Simulation summary

| Formula | Symmetry | System | Theory | Remark | Result |
|---|---|---|---|---|---|
| MgO | Fm-3m | P on O's site | DD-RSH-CAM | the host's gap may be too wide; this method missed its lab check | transition level above valence band (+3/0) 3.59 eV; transition level below conduction band (+3/0) 4.94 eV; transition level above valence band (0/-1) 4.41 eV; transition level below conduction band (0/-1) 4.12 eV |
| rhombohedral elemental phosphorus | - | r2SCAN lattice parameters and atomic positions | PBEsol + Boltzmann transport with a constant mean free path | not checked against measurements; without dispersion, so weakly bound layers or chains may lie too far apart | transverse orbital magnetoresistance Δρ/ρ (averaged over three axes, with field times mean free path at 100 T nm) 4.8 %; transverse orbital magnetoresistance Δρ/ρ (averaged over three axes, with field times mean free path at 1000 T nm) 130 %; longitudinal orbital magnetoresistance Δρ/ρ (averaged over three axes, with field times mean free path at 100 T nm) 2.3 %; longitudinal orbital magnetoresistance Δρ/ρ (averaged over three axes, with field times mean free path at 1000 T nm) 40 % |
| amorphous In-Ga-Zn oxide (In:Ga:Zn = 2:1:1) | - | O atom (neighbours Ga at 1.88 Å (which has 4 O), Ga at 2.02 Å (5 O), In at 2.15 Å (6 O), In at 2.40 Å (6 O); 2.6 Å from the defect) at an O vacancy (charge +2; the missing O was bonded to 2 Ga and 1 Zn; nearest metals Zn at 2.0 Å, Ga at 2.2 Å, Ga at 2.3 Å, Ga at 2.5 Å and Ga at 3.3 Å) | LAK with a full core hole on r²SCAN geometries | such values missed their lab check; a learned potential made the glass | shift of the onset of the O K-edge absorption (relative to the same atom without the defect) -0.37 eV; shift of the centroid of the O K-edge absorption (relative to the same atom without the defect) -0.40 eV |
| amorphous In-Ga-Zn oxide (In:Ga:Zn = 2:2:1) | - | Ga atom (bonded to 4 O at 1.83 to 1.86 Å) (the highest in coupling of 3 such), defect-free, quenched sample 8 | HSE06 on r²SCAN geometries | such values missed their lab check; a learned potential made the glass | quadrupole coupling C_Q of ⁷¹Ga 12.1 MHz |